DFT results

Crystal & Symmetry & Case & Method & Remark & Result \\
\hline
SrTi4O8 & P-1 & - & r2SCAN+U & - & one-dimensional rms displacement of Sr atoms at 0 K 0.045 Å; one-dimensional rms displacement of Ti atoms at 0 K 0.041 Å; one-dimensional rms displacement of O atoms at 0 K 0.054 Å \\
monoclinic silver tin fluoride Ag$_{2}$SnF$_{7}$ & C2/c & - & r²SCAN & - & phonon free energy at 50 K 44 meV/atom; phonon free energy at 100 K 41 meV/atom; phonon free energy at 200 K 25 meV/atom; phonon free energy at 298 K 0.0 meV/atom; phonon free energy at 600 K -118 meV/atom; phonon free energy at 1000 K -331 meV/atom \\
tetragonal GaGeMoO$_{6}$ & P4$_{2}$nm & for T = 300 K & r2SCAN+U & - & cutoff frequency for 50% of the phonon heat transport 94 cm-1; cutoff frequency for 90% of the phonon heat transport 234 cm-1 \\
RbSbO2 & C2/c & - & r²SCAN & - & maximum phonon wavenumber 656 cm-1; frequency of the uppermost LO branch as q → 0 655 cm-1; DOS-weighted average phonon frequency ω$_{av}$ 251 cm-1; Debye temperature θ$_{D}$ from the average phonon frequency 482 K; widest gap in the phonon density of states 52 cm-1; vibrational zero-point energy 46.7 meV/atom \\
monoclinic potassium aluminum fluoride KAlF$_{4}$ & P2$_{1}$/m & holes & HSE06 with spin–orbit coupling & The holes are so heavy that they may hop rather than move in bands, which the calculation assumes & peak thermoelectric power factor per relaxation time at room temperature 16 ×10¹⁰ W/(m K² s); peak thermoelectric power factor per relaxation time at 600 K 17 ×10¹⁰ W/(m K² s); peak thermoelectric power factor per relaxation time at 900 K 17 ×10¹⁰ W/(m K² s) \\
tetragonal Ca$_{3}$ZnON$_{2}$ & P4/mmm & conduction electrons & r2SCAN with spin–orbit coupling & The undoped crystal's own electrons and holes change the coefficient by 10 μV/K or more up to 10¹⁹ per cm³ at 900 K, and the second set's often at heavier doping and lower temperature too. Those values hang on the gap, and on giving electrons and holes the same relaxation time. r2SCAN usually makes a gap too narrow. HSE06 gives these bands a gap of 1.47 eV & Seebeck coefficient (1e+18 cm⁻³ doping, 600 K) -670 μV/K; Seebeck coefficient (1e+19 cm⁻³ doping, 600 K) -480 μV/K; Seebeck coefficient (1e+20 cm⁻³ doping, 600 K) -284 μV/K; Seebeck coefficient (1e+21 cm⁻³ doping, 600 K) -104 μV/K \\
monoclinic CrPSeS$_{3}$ & C2/m & for T = 600 K & r2SCAN+rVV10 & - & cutoff frequency for 50% of the phonon heat transport 48 cm-1; cutoff frequency for 90% of the phonon heat transport 115 cm-1 \\
orthorhombic YSi$_{3}$N$_{5}$ & P2$_{1}$2$_{1}$2$_{1}$ & - & r²SCAN & - & powder SHG coefficient 0.98 pm/V; maximum SHG coefficient d for parallel pump and harmonic polarizations 1.34 pm/V; Miller's delta 0.018 pm/V \\
spinel Tm$_{2}$CdS$_{4}$ & - & for T = 300 K & r²SCAN & - & upper cut-off frequency enclosing 50% of the integrated spectral thermal conductivity κ(ω) for 100 nm grains 46 cm-1; upper cut-off frequency enclosing 90% of the integrated spectral thermal conductivity κ(ω) for 100 nm grains 115 cm-1 \\
cubic ruthenium hafnium silicide Ru$_{2}$HfSi & Fm-3m & for T = 600 K & r²SCAN & - & percentage ratio of third-order to harmonic forces under classical thermal sampling 14; four-phonon scattering as a percentage of all scattering of heat-carrying phonons 9; percentage of lattice thermal conductivity from wave-like tunnelling 2 \\
rhombohedral Sr$_{3}$AgSbO$_{6}$ & R-3c & for T = 300 K & r²SCAN & - & lattice thermal conductivity 2.4 W m⁻¹ K⁻¹; lattice thermal conductivity without isotope scattering 2.4 W m⁻¹ K⁻¹; κ$_{L}$ at 100 nm grain size 1.9 W m⁻¹ K⁻¹; phonon thermal diffusivity 1.0 mm²/s; isochoric heat capacity per unit volume 2.35 MJ/(m³ K); anharmonic phonon linewidth as a percentage of phonon frequency (weighted by heat capacity) 3.3 \\
monoclinic BiSbS$_{3}$ & C2/m & - & r2SCAN and r2SCAN+rVV10 & - & highest longitudinal-optic (LO) polar mode frequency 324 cm-1 \\
monoclinic YScSi$_{2}$O$_{7}$ & C2 & - & HSE06 & - & electronic part of the relative permittivity (ε$_{el}$) 3.08; optical refractive index 1.75; Δn 0.059; normal-incidence reflectance below the band gap 0.075; electronic polarizability 13.1 Å³ per formula unit \\
rhombohedral RhSiTe$_{3}$ & R-3 & for T = 600 K & r2SCAN+rVV10 & - & lattice thermal conductivity along the a axis 11 W m⁻¹ K⁻¹; κ$_{L}$ along b 11 W m⁻¹ K⁻¹; κ$_{L}$,c 0.81 W m⁻¹ K⁻¹ \\
SrMg2WN4 & Pmn21 & at 600 K & r²SCAN & - & lattice thermal conductivity 4.4 W m⁻¹ K⁻¹; lattice thermal conductivity without isotope scattering 4.5 W m⁻¹ K⁻¹; κ$_{L}$ at 100 nm grain size 3.0 W m⁻¹ K⁻¹; phonon thermal diffusivity 1.7 mm²/s; isochoric heat capacity per unit volume 2.58 MJ/(m³ K); anharmonic phonon linewidth as a percentage of phonon frequency (weighted by heat capacity) 3.0 \\
tetragonal magnesium zinc sulfide MgZn$_{3}$S$_{4}$ & I-42m & - & r²SCAN & - & total (electronic + ionic) dielectric constant 7.9 \\